Calculations on N adatom on hcp Ru(11-20), one per simulation cell (80 Å² surface cell) with DFT-r2SCAN yield an avg. Ru-N bond length, deposit–substrate of 2.09 Å.